Calculated properties

formula & symmetry & case & functional & calculated energy gap [eV] \\
\hline
AgCd$_2$InO$_4$ & I$\bar{4}$2m, No. 121 & - & HSE & 0.79 \\
Al$_3$PSb$_2$ & Imm2, No. 44 & under biaxial strain of +1.5% in the (001) plane & DD-r2SCANH & 1.54 \\